Computed values

The recoil ejection of H from the surface of Si$_{0.5}$Ge$_{0.5}$(100)-(2×1):H surface (initially one H per dimer atom) with HF added at a coverage of 1.6 nm⁻² (3.326 eV H recoil perpendicular to and away from the surface, outermost site, 1 H–Ge surface bond, cell area 1.22 nm², 0 K, one run) was studied in r2SCAN molecular dynamics, where its height of the H atom above its initial position at 2.26 fs equals 0.53 Å, its height of the H atom above its initial position at 5.24 fs equals 1.05 Å, its height of the H atom above its initial position at 9.7 fs equals 1.56 Å and its height of the H atom above its initial position at 16.01 fs equals 2.05 Å.